Computed values

At the DD-r2SCAN level, a Mg_Hf-Ti_Hf pair in monoclinic hafnium dioxide (total magnetic moment 0 μB for q = 0 and 1 μB for q = -1, metastable configuration at q = -1) (remark: one charge is never the lowest (negative U); the host also self-traps holes; such values missed their lab check) shows a PL FWHM (0 K, hole capture, initial charge -1) of 0.59 eV.
According to HSE06, an As_N-N_i pair in gallium(III) nitride (N↑ − N↓ equivalent to 1 μB at q = +2 and 0 μB at q = +1) (remark: it has rearranged away from the named sites; one charge is never the lowest (negative U); the pair isn't bound at some charges; such values missed their lab check) has a FWHM at 0 K of the luminescence from electron capture by a centre of charge +2 of 0.42 eV and a PL FWHM (0 K, hole capture, initial charge +1) of 0.38 eV.
According to DD-r2SCAN, a Se_O center in monoclinic zirconium oxide (O site, CN = 4 (Zr), d_avg = 2.21 Å, M = 0 μB (q = +4), 1 μB (q = +3), metastable at q = +3) (remark: it has rearranged away from the named sites; one charge is never the lowest (negative U); the host also self-traps holes; such values missed their lab check) has a PL FWHM (0 K, hole capture, initial charge +3) of 0.60 eV.
According to DD-r2SCAN, a Cl_C-H_i pair in 4H-carborundum (hexagonal C site, spin moment 1 μB in charge state +1 and 0 μB in charge state 0, metastable in charge state +1) (remark: such values missed their lab check) has a FWHM at 0 K of the luminescence from electron capture by a centre of charge +1 of 0.33 eV and a PL FWHM (0 K, hole capture, initial charge 0) of 0.49 eV.
At the DD-r2SCAN level, a Ge_Al-Va_O pair in α-aluminium oxide in R-3c, no. 167 (N↑ − N↓ equivalent to 1 μB at q = +2 and 0 μB at q = +1) (remark: one charge is never the lowest (negative U); such values missed their lab check) shows a FWHM at 0 K of the luminescence from electron capture by a centre of charge +2 of 0.66 eV and a PL FWHM (0 K, hole capture, initial charge +1) of 0.68 eV.